DFT results

crystal, symmetry, method, result
cubic CoRu₇, #225, PET-OMat-S (machine-learned potential), bulk modulus B 281 GPa
tetragonal Li₂CdSnTe₄, #121, SOGGA11, average electron effective mass 0.36 m0